Computed values

a-InGaZnO (In:Ga:Zn = 1:2:1), O atom (bonded to 2 Ga and 1 Zn; to 1 In, 2 Ga and 1 Zn without the defect; 3.71 Å from the defect) at interstitial H (charge -1; as a hydroxyl; nearest metals Ga at 2.3 Å, Zn at 2.3 Å, In at 2.6 Å, Ga at 2.8 Å and Ga at 3.0 Å) / r2SCAN meta-GGA (remark: such values missed their lab check; a learned potential made the glass; it may ionize in a larger cell; metals trap two of the electrons, and in HSE06 such forms are almost never as stable as charge +1) / ¹⁷O quadrupole coupling C_Q (eQV_zz/h) -3.94 MHz / η (EFG) 0.75
a-InGaZnO (In:Ga:Zn = 1:1:2), Ga atom (bonded to 5 O at 1.89 to 2.08 Å), pristine, quenched model 2 / r2SCAN with semicore states (remark: such values missed their lab check; a learned potential made the glass) / quadrupole interaction constant C_Q of the ⁷¹Ga nucleus -12.3 MHz
IrSi [Pnma], free-standing 0.62 nm diameter [100] nanowire, 12 atoms per repeat, as Ir6Si6 / RPBE on rescaled r2SCAN geometries (remark: this method missed its lab check on elements' work functions) / Φ 4.76 eV
polar orthorhombic (Pca21) ZrO2 with Y on 3.12% of the cation sites, Ga on 3.12% of the cation sites and compensating vacancies on 1.56% of the O sites, stress-free, one quasi-random Zr30YGaO63 cell, uniform polarization reversal through the tetragonal structure / DFT-LDA (remark: not checked against measurements) / E_reversed − E_initial (dopants fixed in place) 20.1 meV per formula unit / spontaneous polarization Ps (half the switched charge along c) 43.9 μC cm⁻²
one K atom on free-standing nanoporous graphene with a H-terminated one-ring pore (6 C atoms removed, 6 rim atoms each bonded to one H), at the top of the penetration barrier / r2SCAN+rVV10 / distance from the sheet's mid-plane 0.00 angstrom / Bader charge on the K atom 0.84 e / d_min(K–H) 2.18 angstrom / d_min(K–C) 2.98 angstrom / ΔE_def(sheet) 1.16 eV
reaction PH2(a) → PH(a) + H(a) on PtSi(011), Si termination, b < a < c axis convention / r2SCAN+rVV10//rev-vdW-DF2 (remark: the same calculation in rev-vdW-DF2 missed its lab check; the barrier may be too low, as DFT didn't follow the whole path) / activation energy from the adsorbed reactant 0.92 eV
an O vacancy near the interface of amorphous SiO2 on amorphous InGaZnO4 (model 2), 5.4 Å into the amorphous SiO2 from interface 1, total charge 0, reaction: Si-Si + HF → Si-F + H-Si / RPBE (remark: one path at one site in one model; not checked against measurements) / EIS relative to neutral site + HF(g) -0.06 eV / ETS − E(site⁰) − E(HF, gas) 1.81 eV / final-state energy relative to the isolated neutral site and gas-phase HF -0.46 eV
F-terminated Si(100)-(2×1), one F per dimer atom, etch step (*Si)SiF3 + *Si-F → *Si + *Si + SiF4(g) (SiF4 leaving, with a neighbour's F; once the site has reacted with 2 F2), surface unit cell of 1.18 nm² / rev-vdW-DF2//r2SCAN+rVV10 (remark: not checked against measurements) / surface reaction energy before product desorption 0.28 eV
NH2 on unpassivated, bare Ta(110), intact molecule, surface coverage 0.81 nm^-2 / r2SCAN+rVV10 (remark: this method missed its lab check) / adsorption energy (negative if bound) -4.10 eV
surface dissociation step C2H6(ad) → 2 CH3(ad) on Ti5Si3(0001), Si/Ti termination / rev-vdW-DF2 (remark: this method missed its lab check; the program warned about an electronic state) / activation energy from the adsorbed reactant 1.66 eV / apparent activation barrier, referenced to the gas-phase reactant 1.29 eV
dissociative (e,2e) ionization of gas-phase MoCl3(NH2) to NH2⁺ and neutral MoCl3 / B2GP-PLYP-D3(BJ)//ωB97X-D3(BJ) (remark: not checked against measurements) / minimum energy thermochemically required for the reaction at 0 K 14.23 eV
perovskite-type PrAlO3, R-3c, stress-free, axes apc ≤ bpc ≤ cpc / r2SCAN+rVV10 (remark: not checked against measurements) / mean metal–anion–metal bridging angle between octahedra 166.9 degrees / largest absolute difference between a cell angle and 90° 0.3 degrees
gas-phase negative ion formation via e⁻ + BCl2(NCO) → BCl(NCO) + Cl⁻ / B2GP-PLYP-D3(BJ)//ωB97X-D3(BJ) (remark: not checked against measurements) / minimum energy thermochemically required for the reaction at 0 K 1.50 eV
surface-fluorinated α-Al2O3(0001), 15.3 F nm⁻², reaction Al* + 3 F* + 2 HCl(g) → Al vacancy + AlFCl2(g) + 2 HF(g) at a top Al atom (originally bonded to 3 O and 3 F), surface unit cell of 1.37 nm² / HSE06-D3(BJ)//r2SCAN+rVV10 (remark: r2SCAN+rVV10 missed its lab check on which materials etch) / overall reaction energy per atom removed 4.91 eV
C [Fd-3m], La on C's site, with the pure elements as reservoirs / rev-vdW-DF2 with HSE06 band edges (remark: not converged with the cell's size; not checked against measurements) / E_form (EF at midgap) 20.26 eV / most stable charge state with the Fermi level at midgap 0.00 e
transition state in the aqueous cleavage of the Si-O bond of Si(CH3)2-O in the ring Si(CH3)2O(SiH2O)2 (a cluster model of a low-k organosilicate) by acid hydrolysis with H3O⁺, 3 further explicit waters, etchant at 1 mol/L, direct path with no adduct; at this point: Si-O forms, Si-O breaks and 2 H transfers / ωB97M-V/SMD//B3LYP-D4 / Wiberg bond index (WBI) for the Si-O bond to the departing group 0.41 / net atomic charge of the silicon centre from intrinsic atomic orbitals 1.65 e / IAO-derived partial atomic charge on the O being displaced -0.90 e / Si-O Wiberg bond order (forming bond) 0.28
Si on Al's site in a stack of amorphous Al2O3 between TiN(001) electrodes, 3.0 Å from the electrode's outer plane at interface 1, at a site bonded to 4 O, 8.6×10¹³ per cm² / DFT (PBEsol) (remark: one site in one model; includes a wider rearrangement of the stack; not checked against measurements) / formation energy at the electrode's Fermi level (against Si and fcc Al) 2.19 eV
the reaction Ta(CH3)2* → Ta(CH3)* + CH3* on Al-terminated Al3Ta(110) / harmonic transition-state theory on RPBE//rev-vdW-DF2 (remark: the saddle has no imaginary mode on a rigid slab) / log10 kf(200 °C) in s⁻¹ 3.5 / log10 kf(300 °C) in s⁻¹ 5.1 / log10 kf(400 °C) in s⁻¹ 6.2 / log10 kb (s⁻¹ per site, unit coverages) at 300 °C 8.7
bare TiN(100), MoO2Br2 adsorbed on a full inhibitor layer of acetylacetone (enol) (bound by Hacac → C5H7O2* + ½ H2; 3.4 per nm²), 1.78 nm² cell / transition-state theory on rev-vdW-DF2//r2SCAN+rVV10 (remark: not checked against measurements; its electronic state is in doubt; the adsorbed precursor is ionized, so this holds only at about one per cell; with estimated vibrations) / activation energy for molecular desorption from the Arrhenius equation at 400 °C 0.77 eV / log10 of the molecular desorption rate constant in s⁻¹ at 250 °C 9.5 / log10 of the molecular desorption rate constant in s⁻¹ at 400 °C 11.2 / log10 of the molecular desorption rate constant in s⁻¹ at 550 °C 12.2
reduced-density amorphous InGaZnO4 (ρ = 5.24 g cm⁻³), Zn atom (neighbours O at 1.90, 1.93 and 2.13 Å; nearest metal Ga at 2.75 Å; 1.7 Å from the defect) at an O vacancy (charge +1; the missing O was bonded to 1 In and 2 Zn; nearest metals Zn at 1.7 Å, In at 2.2 Å, Zn at 2.3 Å, Zn at 3.7 Å and In at 4.0 Å) / HSE06 on r2SCAN geometries (remark: not checked against measurements; a learned potential made the glass; the isotropic part lacks core polarization; this form is never the stable one in HSE06) / isotropic HFCC of ⁶⁷Zn 153 MHz / smallest-magnitude principal value of the ⁶⁷Zn hyperfine tensor 144 MHz / intermediate-magnitude ⁶⁷Zn A-tensor principal component 147 MHz / largest-magnitude principal value of the ⁶⁷Zn hyperfine tensor 169 MHz
first intermediate in the aqueous cleavage of the Si-O bond of SiF3-OSiH3 (a cluster model of SiO2) by F⁻, 3 further explicit waters, etchant at 1 mol/L, associative path; at this point: adduct / B3LYP-D4/C-PCM / silicon–oxygen separation along the bond to the leaving group 1.661 angstrom
the gas-phase dissociation MgCl(NH2) → Mg(NH2) + Cl / ωB97M-V//ωB97X-D3(BJ) (remark: not checked against measurements) / bond cleavage energy at 0 K 4.94 eV
bcc W Σ3 (111)[1-10] symmetric tilt grain boundary containing Co solute, substitutional at the most compressed W site, one solute per 0.70 nm² / r2SCAN meta-GGA (remark: this method missed its lab check) / solute binding energy relative to a substitutional site in bulk W, negative if bound -1.36 eV
bare, unpassivated (110) RuAl, Si atom (in C5H16NSi2; bonded to N and 3 C) of reacted SiMe3(NHSiMe3) (split into C5H16NSi2 (on Ru) and CH3 (on Ru)), adsorbate coverage of 1.00 per nm² / PBEsol ΔSCF on r2SCAN+rVV10 geometries (remark: its lab check passed, but had no case like this; other products may be lower) / Si 2p3/2 BE (vs. EF, one-point calibration to experiment) 100.77 eV
Pt2In3 [P-3m1], after r2SCAN structural relaxation / HSE06 hybrid DFT / mean Fermi velocity vF 12.3 ×10⁵ m/s
sixth intermediate in the aqueous oxidation of the Ga-As bond of GaCl2(H2O)-AsH2 (a cluster model of GaAs) by Br2, 3 further explicit waters, etchant at 1 mol/L, multistep oxidation; at this point: with the bond whole and a new group other than water on the metal after the oxidant has split / ωB97M-V/SMD//B3LYP-D4 / Wiberg bond index (WBI) for the Ga-As bond to the departing group 0.67 / net atomic charge of the gallium centre from intrinsic atomic orbitals 0.61 e / IAO-derived partial atomic charge on the As being displaced 0.66 e / Ga–Br Wiberg index for the newly created bond 0.90
a-InGaZnO (In:Ga:Zn = 2:1:2), Zn atom (neighbours O at 1.92, 1.94 and 1.96 Å; H at 1.72 Å; nearest metal Zn at 2.87 Å; 1.72 Å from the defect) at an O vacancy holding one H (charge +1; as H on metal; the missing O was bonded to 2 In and 2 Zn; nearest metals Zn at 1.8 Å, Zn at 1.9 Å, In at 2.2 Å, In at 2.6 Å and Ga at 3.4 Å) / r2SCAN meta-GGA (remark: such values missed their lab check; a learned potential made the glass) / C_Q(⁶⁷Zn) 21.0 MHz / η (EFG) 0.57
Ru(0001), with a quarter layer of O in hcp hollows (2×2), C atom (bonded to H and 2 C, and to Ru of the surface; C-C 1.42 to 1.51 Å, C-surface Ru 2.17 Å) of intact adsorbed thiophene, coverage 0.99 per nm² / r2SCAN on r2SCAN+rVV10 geometries (remark: partly dissociated, with a bond stretched by over 18%; a bond of the surface opens) / atoms-in-molecules (AIM) charge on C in the ground state -0.12 e / QTAIM charge of C in the presence of the core hole, including the hole's charge -1.16 e / ΔN_Bader of the adsorbate (core-hole state minus ground state, overestimates charge transfer) 0.82
a-InGaZnO (In:Ga:Zn = 5:1:6), Zn atom (bonded to 4 O; 3.75 Å from the defect) at interstitial H (charge -1; as a hydroxyl; nearest metals Zn at 2.3 Å, Zn at 2.4 Å, Zn at 2.8 Å, Zn at 2.8 Å and In at 2.8 Å) / r2SCAN meta-GGA (remark: not checked against measurements; a learned potential made the glass; it may ionize in a larger cell; metals trap two of the electrons, and in HSE06 such forms are almost never as stable as charge +1; includes a lasting rearrangement of the glass; without the cell's charged background, about 0.2 eV higher per unit of positive charge; with the core hole its sign may differ) / initial-state Zn 1s core-level shift (CLS) from the mean Zn binding energy in the defect-free film 0.17 eV / initial-state chemical shift of the Zn 1s XPS binding energy from the same atom's defect-free value 0.09 eV
β-gallium oxide, tungsten-on-gallium substitution, charge-state-specific ground-state geometry / HSE06 hybrid DFT (remark: the supercell may bias an open shell's anisotropy; not checked against measurements) / change in defect formation energy at -1.5% volumetric strain under hydrostatic deformation, charge state +1, Fermi level at the VBM 95 meV / change in defect formation energy at +1.5% volumetric strain under hydrostatic deformation, charge state +1, Fermi level at the VBM -91 meV / change in defect formation energy at -2% biaxial strain in the (001) plane for charge state +1, with the Fermi level at the VBM 180 meV / change in defect formation energy at +2% biaxial strain in the (001) plane for charge state +1, with the Fermi level at the VBM -104 meV / strain-induced shift in formation energy for charge state q = +1 with EF at the valence band maximum, uniaxial stress along [100], ε = -1% 6 meV / strain-induced shift in formation energy for charge state q = +1 with EF at the valence band maximum, uniaxial stress along [100], ε = +1% -3 meV
gaseous ReO2⁻, triplet, anion of: rhenium dioxide / B2GP-PLYP-D3(BJ)//ωB97X-D3(BJ) (remark: the singlet is spin-contaminated, so the true gap is probably about twice this) / relative electronic energy of the singlet (triplet = 0) 0.28 eV
gas-phase reaction LaCp2(OSiMe3) → LaCp2 + OSiMe3 / PBE0-D3(BJ) (remark: not checked against measurements) / BDE_298 522.0 kJ/mol / reaction entropy at 298 K and 1 bar 147 J/(mol K)